Computed values

[PBE0-D3(BJ)//ωB97X-D3(BJ)] dissociative electron capture by gaseous CF3CH2OH to form the CF3⁻ anion and neutral CH2OH, parent molecule: 2,2,2-trifluoroethanol (remark: not checked against measurements): reaction threshold energy from thermochemistry at 0 K = 2.39 eV
[HSE06-D3(BJ)//r²SCAN+rVV10] aminated monoclinic HfO2(001), with 3.8 bridging NH2 and 3.8 bridging OH per nm², etch step *Hf + *OH + HF(g) + NH3(g) → *Hf-F + H2O(g) + NH3(g) (HF turning OH into H2O, with NH3 as the proton's relay), 1.06 nm² cell (remark: not checked against measurements; the surface is metastable, as it has a lower form): initial-state coadsorption energy E_coads for both molecules (negative values indicate binding) = -1.75 eV
[r²SCAN+rVV10//rev-vdW-DF2] reaction SiBr2CH3* → CH3* + SiBr2* on Si/Ti-terminated C54-TiSi2(131) (axes a < b < c) (remark: the same calculation in rev-vdW-DF2 missed its lab check; only an estimate, as no saddle converged; a reactant or product has no intact minimum): forward barrier E_a,fwd, referenced to the adsorbed reactant = 1.55 eV
[HSE06 (partly with r²SCAN force constants) + T-matrix and Boltzmann transport] 4H-SiC, vanadium-for-C substitution, 4H crystal with 1E20 cm-3 defects of charge +3, V shifted off the k-type C site as in a vacancy-interstitial complex, carrier-phonon scattering omitted, orientation-averaged (remark: the same calculation in r2SCAN missed its lab check on dopants that give free carriers; the defect's scattering is probably a little low; from a small supercell, whose images affect the defect strongly): LTC at 300 K with a 20 nm boundary MFP = 20.9 W/m-K, LTC at 300 K with a 100 nm boundary MFP = 38.3 W/m-K, LTC at 300 K with a 1000 nm boundary MFP = 63.7 W/m-K
[HSE06 on r²SCAN geometries] a-In–Ga–Zn–O with cation ratio In:Ga:Zn = 4:1:1, In atom (bonded to 5 O at 2.07 to 2.17 Å), no defects, quench #4 (remark: such values missed their lab check, which had only other elements; a learned potential made the glass): quadrupole coupling constant C_Q of ¹¹⁵In = -213 MHz
[HSE06 on r²SCAN geometries] a-In–Ga–Zn–O with cation ratio In:Ga:Zn = 1:4:1, In atom (neighbours O at 2.08, 2.13, 2.15, 2.25 and 2.27 Å; nearest metal Ga at 2.85 Å; 2.31 Å from the defect) at an O vacancy (charge +1; the missing O was bonded to 1 In, 2 Ga and 1 Zn; nearest metals Ga at 1.8 Å, In at 2.3 Å, Zn at 2.7 Å, Ga at 2.8 Å and Zn at 3.2 Å) (remark: a learned potential made the glass; this form is never the stable one in HSE06): s-orbital spin population in the atom's PAW sphere = 0.038 electrons, p-orbital spin population in the atom's PAW sphere = 0.028 electrons, d-orbital spin population in the atom's PAW sphere = 0.010 electrons
[ωB97X-D3(BJ)] gaseous AlH3(py)⁻, doublet, anion of: trihydrido(pyridine)aluminium: zero-point vibrational energy = 2.924 eV
[scalar-relativistic r²SCAN] isolated neutral Sr–Zr atom pair, lowest-energy state found, separate α and β spatial orbitals: number of unpaired electrons (n_α − n_β) at r = 0.7 Å = 2, number of unpaired electrons (n_α − n_β) at r = 0.8 Å = 2, number of unpaired electrons (n_α − n_β) at r = 0.9 Å = 2, number of unpaired electrons (n_α − n_β) at r = 1 Å = 2, number of unpaired electrons (n_α − n_β) at r = 1.1 Å = 0.00, number of unpaired electrons (n_α − n_β) at r = 1.2 Å = 2
[PBEsol at r²SCAN's lattice] InGaZnO4 (P2/m), Zn on Ga's site next to interstitial H, Ga and Zn ordered in rows, charge 0, Cs symmetry, local vibrational mode: the highest of 3, mainly a stretch of O-H (remark: rough, as the stretch pulls hard on its neighbours): harmonic frequency = 3289 1/cm
[rev-vdW-DF2] the reaction C2H2* → 2 CH* on Rh(111) precovered with 4.0 N per nm², 1.01 nm² cell (remark: this method missed its lab check on clean surfaces' barriers; the saddle has no imaginary mode on a rigid slab; DFT didn't follow the whole path; the clean surface's value is doubtful): difference in gas-referenced transition-state energy between the covered and clean surfaces (covered − clean) = 0.26 eV
[PBE0-D3(BJ)] gaseous SiH3(NMe2): shortest centre–ligand Si–H bond length = 1.485 Å, upper end of the range of central Si to ligand H distances = 1.497 Å, d(Si-N), centre to ligand = 1.717 Å, q_IAO of the central Si = 0.79 e, Q_Bader of the central Si = 2.82 e
[r²SCAN] interstitial H in a non-crystalline In-Ga-Zn mixed oxide (In:Ga:Zn = 3:1:2 by moles of metal), q = -1, hydroxyl, d(O–Zn) = 2.14, 2.23 Å, d(O–In) = 2.22 Å, d(H···O) = 2.83 Å to the next O (remark: a learned potential made the glass; this method's wavenumbers just missed their lab check): harmonic O–H stretch wavenumber = 3712 1/cm, d_O-H = 0.965 Å, H Bader charge = 0.55 e